perovskite-structured PrAlO3, fully relaxed, space group R-3c, pseudocubic a ≤ b ≤ c, single-domain response at constant strain, 0 K by DFT (PBEsol) -> static dielectric constant along a 24.2, static relative permittivity along the b axis 24.3, static εr along c 24.3